At the r2SCAN level, Sr6Au(CN2)2N3 (P21212, No. 18) shows an Au 5d PDOS per atom integrated over occupied states of 9.4, a gold 5d band centre (filled states only, valence band top at zero) of -4.21 eV, a C 2p PDOS per atom integrated over occupied states of 2.0, a carbon 2p band centre (filled states only, valence band top at zero) of -6.61 eV, a N 2p PDOS per atom integrated over occupied states of 4.4 and a nitrogen 2p band centre (filled states only, valence band top at zero) of -2.90 eV.

According to r2SCAN, YMg5 (P-62m, No. 189) has an Y 4d PDOS per atom integrated over occupied states of 2.8 and a centroid of the occupied Y 4d PDOS (E_F = 0) of -1.32 eV.

According to r2SCAN+U, Ca3YMn4O12 (Pm, No. 6) has an Y 4d PDOS per atom integrated over occupied states of 1.1, a centroid of the occupied Y 4d PDOS (E_F = 0) of -4.07 eV, a Mn 3d PDOS per atom integrated over occupied states of 4.8, a centroid of the occupied Mn 3d PDOS (E_F = 0) of -4.82 eV, an O 2p PDOS per atom integrated over occupied states of 5.1 and a centroid of the occupied O 2p PDOS (E_F = 0) of -3.59 eV.

According to r2SCAN, TiAl (titanium aluminide) (Pmma, No. 51) has a Ti 3d PDOS per atom integrated over occupied states of 3.0, a centroid of the occupied Ti 3d PDOS (E_F = 0) of -1.62 eV, an Al 3p PDOS per atom integrated over occupied states of 2.4 and a centroid of the occupied Al 3p PDOS (E_F = 0) of -3.24 eV.

At the r2SCAN+U+rVV10 level, Cs2NaNiBr6 (P-3m1, No. 164) shows a Cs 5p PDOS per atom integrated over occupied states of 6.0, a centroid of the occupied Cs 5p PDOS (E_F = 0) of -6.67 eV, a Ni 3d PDOS per atom integrated over occupied states of 8.3, a centroid of the occupied Ni 3d PDOS (E_F = 0) of -3.48 eV, a Br 4p PDOS per atom integrated over occupied states of 5.5 and a centroid of the occupied Br 4p PDOS (E_F = 0) of -1.40 eV.

At the r2SCAN level, Nb6MoRu3 (P21/m, No. 11) shows a Nb 4d PDOS per atom integrated over occupied states of 4.1, a centroid of the occupied Nb 4d PDOS (E_F = 0) of -2.68 eV, a Mo 4d PDOS per atom integrated over occupied states of 5.3, a centroid of the occupied Mo 4d PDOS (E_F = 0) of -2.39 eV, a Ru 4d PDOS per atom integrated over occupied states of 7.2 and a centroid of the occupied Ru 4d PDOS (E_F = 0) of -3.17 eV.

At the r2SCAN level, SrCuAuSn2 (I-4m2) shows a Sn 5p PDOS per atom integrated over occupied states of 3.3 and a centroid of the occupied Sn 5p PDOS (E_F = 0) of -2.82 eV.

At the r2SCAN level, Y10Mg3Ru (P63/mmc) shows an Y 4d PDOS per atom integrated over occupied states of 2.1, a centroid of the occupied Y 4d PDOS (E_F = 0) of -1.09 eV, a Ru 4d PDOS per atom integrated over occupied states of 7.6 and a centroid of the occupied Ru 4d PDOS (E_F = 0) of -2.17 eV.

At the r2SCAN+rVV10 level, RbRuBrCl6 (P1, No. 1) shows a Rb 4p PDOS per atom integrated over occupied states of 6.0, a rubidium 4p band centre (filled states only, valence band top at zero) of -9.72 eV, a Ru 4d PDOS per atom integrated over occupied states of 6.3, a ruthenium 4d band centre (filled states only, valence band top at zero) of -3.48 eV, a Br 4p PDOS per atom integrated over occupied states of 4.9 and a bromine 4p band centre (filled states only, valence band top at zero) of -2.76 eV.

According to r2SCAN, ordered V3W0.5Mo1.5 (P21/m, No. 11) has a V 3d PDOS per atom integrated over occupied states of 3.9, a centroid of the occupied V 3d PDOS (E_F = 0) of -1.56 eV, a W 5d PDOS per atom integrated over occupied states of 5.1, a centroid of the occupied W 5d PDOS (E_F = 0) of -2.21 eV, a Mo 4d PDOS per atom integrated over occupied states of 5.4 and a centroid of the occupied Mo 4d PDOS (E_F = 0) of -2.15 eV.

According to r2SCAN, Hf6CrTe2 (P-62m, No. 189) has a Hf 5d PDOS per atom integrated over occupied states of 3.2, a centroid of the occupied Hf 5d PDOS (E_F = 0) of -2.15 eV, a Cr 3d PDOS per atom integrated over occupied states of 5.1, a centroid of the occupied Cr 3d PDOS (E_F = 0) of -2.00 eV, a Te 5s PDOS per atom integrated over occupied states of 1.5 and a centroid of the occupied Te 5s PDOS (E_F = 0) of -13.57 eV.

According to r2SCAN, ScAm2TaO6 (P21/c) has a Sc 3d PDOS per atom integrated over occupied states of 1.2, a scandium 3d band centre (filled states only, valence band top at zero) of -5.98 eV, an Am 6d PDOS per atom integrated over occupied states of 0.9, an americium 6d band centre (filled states only, valence band top at zero) of -6.01 eV, an Am 5f PDOS per atom integrated over occupied states of 6.8 and an americium 5f band centre (filled states only, valence band top at zero) of -0.26 eV.

At the r2SCAN level, TiCrMn (Amm2, No. 38) shows a Ti 3d PDOS per atom integrated over occupied states of 2.9, a centroid of the occupied Ti 3d PDOS (E_F = 0) of -1.53 eV, a Cr 3d PDOS per atom integrated over occupied states of 5.2, a centroid of the occupied Cr 3d PDOS (E_F = 0) of -1.99 eV, a Mn 3d PDOS per atom integrated over occupied states of 5.8 and a centroid of the occupied Mn 3d PDOS (E_F = 0) of -2.41 eV.

At the r2SCAN+rVV10 level, BiInSe3 (Pnma, No. 62) shows a Bi 6s PDOS per atom integrated over occupied states of 1.9, a bismuth 6s band centre (filled states only, valence band top at zero) of -10.16 eV, a Bi 6p PDOS per atom integrated over occupied states of 2.3, an In 5s PDOS per atom integrated over occupied states of 1.0, an indium 5s band centre (filled states only, valence band top at zero) of -5.53 eV and an In 5p PDOS per atom integrated over occupied states of 1.6.

According to r2SCAN+rVV10, C9H10Br2O (P-1, No. 2) has a C 2p PDOS per atom integrated over occupied states of 2.8, a carbon 2p band centre (filled states only, valence band top at zero) of -4.94 eV, a H 1s PDOS per atom integrated over occupied states of 0.7, a hydrogen 1s band centre (filled states only, valence band top at zero) of -5.38 eV, an O 2p PDOS per atom integrated over occupied states of 4.1 and an oxygen 2p band centre (filled states only, valence band top at zero) of -4.62 eV.

At the r2SCAN level, Mn4Co8GaSi3 (R-3m, No. 166) shows a Ga 4p PDOS per atom integrated over occupied states of 2.7, a centroid of the occupied Ga 4p PDOS (E_F = 0) of -3.87 eV, a Si 3p PDOS per atom integrated over occupied states of 3.2 and a centroid of the occupied Si 3p PDOS (E_F = 0) of -4.69 eV.

At the r2SCAN level, La2AgC (Cmcm, No. 63) shows a La 5d PDOS per atom integrated over occupied states of 2.1, a La 4f PDOS per atom integrated over occupied states of 0.2, a centroid of the occupied La 4f PDOS (E_F = 0) of -1.68 eV, an Ag 4d PDOS per atom integrated over occupied states of 9.8, a centroid of the occupied Ag 4d PDOS (E_F = 0) of -5.03 eV and a C 2p PDOS per atom integrated over occupied states of 3.1.

At the r2SCAN level, SrPdSn (P21/c, No. 14) shows a Pd 4d PDOS per atom integrated over occupied states of 9.5, a centroid of the occupied Pd 4d PDOS (E_F = 0) of -3.19 eV, a Sn 5s PDOS per atom integrated over occupied states of 1.6, a centroid of the occupied Sn 5s PDOS (E_F = 0) of -7.48 eV, a Sn 5p PDOS per atom integrated over occupied states of 3.3 and a centroid of the occupied Sn 5p PDOS (E_F = 0) of -2.34 eV.

According to r2SCAN, Li3Ca2USe6 (C2/m, No. 12) has a U 6d PDOS per atom integrated over occupied states of 2.7, a U 5f PDOS per atom integrated over occupied states of 2.8, a uranium 5f band centre (filled states only, valence band top at zero) of -0.56 eV, a Se 4p PDOS per atom integrated over occupied states of 4.9 and a selenium 4p band centre (filled states only, valence band top at zero) of -1.53 eV.

According to r2SCAN, Rb2NaAsO4 (P21/m) has a Rb 4p PDOS per atom integrated over occupied states of 6.0, a rubidium 4p band centre (filled states only, valence band top at zero) of -9.08 eV, an As 4s PDOS per atom integrated over occupied states of 0.5, an arsenic 4s band centre (filled states only, valence band top at zero) of -7.21 eV, an As 4p PDOS per atom integrated over occupied states of 1.2 and an arsenic 4p band centre (filled states only, valence band top at zero) of -3.75 eV.

According to r2SCAN, MgFe2Pt9 (P4/mmm, No. 123) has a Fe 3d PDOS per atom integrated over occupied states of 6.4, a centroid of the occupied Fe 3d PDOS (E_F = 0) of -4.17 eV, a Pt 5d PDOS per atom integrated over occupied states of 9.0 and a centroid of the occupied Pt 5d PDOS (E_F = 0) of -3.55 eV.

According to r2SCAN+U+rVV10, CoMn5O12 (C2/m) has a Co 3d PDOS per atom integrated over occupied states of 6.9, a cobalt 3d band centre (filled states only, valence band top at zero) of -3.62 eV, a Mn 3d PDOS per atom integrated over occupied states of 4.8, a manganese 3d band centre (filled states only, valence band top at zero) of -3.84 eV, an O 2p PDOS per atom integrated over occupied states of 4.8 and an oxygen 2p band centre (filled states only, valence band top at zero) of -2.89 eV.

At the r2SCAN level, Ti2CO (I41/amd, No. 141) shows a Ti 3d PDOS per atom integrated over occupied states of 2.6, a centroid of the occupied Ti 3d PDOS (E_F = 0) of -3.69 eV, a C 2p PDOS per atom integrated over occupied states of 3.4, a centroid of the occupied C 2p PDOS (E_F = 0) of -4.12 eV, an O 2p PDOS per atom integrated over occupied states of 5.0 and a centroid of the occupied O 2p PDOS (E_F = 0) of -7.18 eV.

According to r2SCAN, Sc5Rh4Ga (P4/mmm, No. 123) has a Sc 3d PDOS per atom integrated over occupied states of 1.8, a centroid of the occupied Sc 3d PDOS (E_F = 0) of -2.60 eV, a Rh 4d PDOS per atom integrated over occupied states of 8.4, a centroid of the occupied Rh 4d PDOS (E_F = 0) of -2.97 eV, a Ga 4s PDOS per atom integrated over occupied states of 1.2 and a centroid of the occupied Ga 4s PDOS (E_F = 0) of -6.68 eV.